First-principles data

crystal  space group  case  functional  remark  result
Y₀.₇₅Gd₁.₂₅Ti₂O₇  Fd-3m, #227  randomly substituted solid solution  DFT (r2SCAN)  -  net spin magnetization 0.00 μ_B/atom
LaTi0.875Ga0.125O3  Pnma  random alloy  r2SCAN+U  -  net spin magnetization 0.00 μ_B/atom; departure of the cell volume from Vegard's law (positive if larger) 0.1 %
Cu2Cd0.25Fe0.75GeSe4  I-42m  random alloy  DFT (r2SCAN)  -  net spin magnetization 0.00 μ_B/atom
Mn₀.₇₆₂Mg₁.₂₃₈Si  Fm-3m, #225  randomly substituted solid solution  DFT (r2SCAN)  -  net spin magnetization 0.00 μ_B/atom
LaSc₀.₈₇₅Ti₀.₁₂₅O₃  Pnma, #62  randomly substituted solid solution  r2SCAN+U  -  net spin magnetization 0.00 μ_B/atom
Cu₀.₇₅Zn₀.₂₅WO₄  P2/c, #13  randomly substituted solid solution  DFT (r2SCAN)  The cell didn't keep the structure that is given, since the atoms of one kind of site moved 0.11 Å together and it was strained by 6%, so its values are those of a distorted form  net spin magnetization 0.00 μ_B/atom; departure of the cell volume from Vegard's law (positive if larger) 0.6 %
LaTi0.375Sc0.625O3  Pnma  random alloy  r2SCAN+U  -  net spin magnetization 0.00 μ_B/atom
Ni0.375Zn0.625WO4  P2/c  random alloy  r2SCAN+U  -  net spin magnetization 0.00 μ_B/atom